With PBEsol on HSE06 geometries, we obtain for the Ti–P complex (Ti_Hf–P_Si) in zircon-type hafnium silicate (charge 0, spin 1/2, about C2v symmetry, nucleus: Ti with 8 O at 2.08 to 2.63 Å, part of the defect and with the most spin) a site spin magnetisation (Voronoi-cell integration) of 0.897 electrons.
With r2SCAN+rVV10, we obtain for an N atom (in C8H20HfN2; bonded to 2 C and Hf; one of 2 alike) of the adsorbed product of the step O-Hf(NEt2)3* + H → O-Hf(NEt2)2* + HNEt2 (earlier: Hf(NEt2)4 binds at O-H and loses NEt2 as HNEt2) on (101) surface of α-cristobalite SiO2 with a single-silanol density of 4.9 nm⁻² (coverage = 0.61/nm2) (remark: the product may have lower forms) a smallest bond length d(N–C) of 1.46 Å, a maximum bond distance r_max(N–C) of 1.47 Å, a N-Hf bond distance of 2.01 Å and a vertical offset Δz from the highest non-H atom of the pre-adsorption surface of 2.5 Å.
Calculations on Al(C2H5)Cl2/RuAl(110) with mixed Al/Ru termination with r2SCAN+rVV10//rev-vdW-DF2 (remark: the same calculation in rev-vdW-DF2 missed its lab check; the slab's lower magnetic state isn't used) yield an adsorption energy (negative values indicate binding) of -2.69 eV and a formation energy w.r.t. Al(s) + CH4(g) + HCl(g) + H2(g) of -3.36 eV.
With r²SCAN, we obtain for an O atom (bonded to 4 Zn; 2.94 Å from the defect) at an O vacancy (charge 0; the missing O was bonded to 2 Ga and 2 Zn; nearest metals Ga at 1.5 Å, Ga at 1.6 Å, Zn at 2.5 Å, Zn at 2.8 Å and Zn at 3.3 Å) in amorphous multicomponent oxide with In, Ga and Zn cations in a mole ratio of 1:1:4 (remark: not checked against measurements; a learned potential made the glass; includes a lasting rearrangement of the glass; with the core hole its sign may differ) a ΔE_B(O 1s, initial state) with respect to the pristine-film O average of -0.02 eV and an initial-state oxygen 1s core-electron binding energy minus that of the same atom without the defect of -0.02 eV.
Calculations on a single Ge adatom on the Ru(10-10) surface with transition-state theory on r2SCAN+rVV10 with PBEsol's prefactor (remark: this method missed its lab check on barriers; the slab's magnetism may be an artefact) yield a surface-diffusion hop rate per path, second-lowest-barrier direction, 25 °C of 2.4e-08 s⁻¹, a surface-diffusion hop rate per path, second-lowest-barrier direction, 100 °C of 0.00026 s⁻¹, a surface-diffusion hop rate per path, second-lowest-barrier direction, 250 °C of 10 s⁻¹ and a surface-diffusion hop rate per path, second-lowest-barrier direction, 400 °C of 3500 s⁻¹.
Calculations on Mg-site Pt in periclase (magnesium oxide) (charge -2, atom: Pt with 4 O at 2.03 to 2.56 Å and 5 Mg at 2.34 to 2.60 Å, part of the defect) with PBEsol ΔSCF on r2SCAN geometries (remark: such values missed their lab check, which had only other elements) yield a Pt 4f XPS chemical shift vs. Pt on the Mg site (q = +2) of -6.89 eV.
Calculations on two O atoms substituting for neighbouring Se atoms in the same atomic plane of free-standing monolayer 2H-MoSe2 with dielectric-dependent range-separated hybrid r2SCAN (remark: such values missed their lab check) yield a (1+/0) thermodynamic transition level above the valence band edge of -0.02 eV, a (1+/0) thermodynamic transition level below the conduction band edge of 2.45 eV and a position of the +1/0 defect transition level relative to E_vac of -6.00 eV.
With r²SCAN, we obtain for Re on Ti's site in rutile TiO2 (P42/mnm) a shortest Re–O separation, defect charge +1 of 1.94 Å, a distance of the Re atom from the lattice site, charge +1 of 0.00 Å, a shortest Re–O separation, defect charge 0 of 2.00 Å, a distance of the Re atom from the lattice site, charge 0 of 0.00 Å, a shortest Re–O separation, defect charge -1 of 1.99 Å and a distance of the Re atom from the lattice site, charge -1 of 0.01 Å.